DFT results

Q: What does r²SCAN give for Sr2SnS4 (space group Ama2) (-2% uniaxial strain along [100])?
A: The effective mass of electrons is 0.48 m₀.

Q: What does r²SCAN give for hafnium(IV) silicate (space group P-6m2, hexagonal)?
A: The effective mass of electrons is 0.65 m₀.

Task: estimate the rev-vdW-DF2 result for arsenous iodide (space group R-3, rhombohedral) (at 0.5 GPa).
Answer: effective mass of electrons 0.42 m₀

Q: What does SCAN give for LaYSc2O6 (space group Pm, monoclinic) (at 1.5 GPa) (remark: doubtful)?
A: The effective mass of electrons is 1.94 m₀.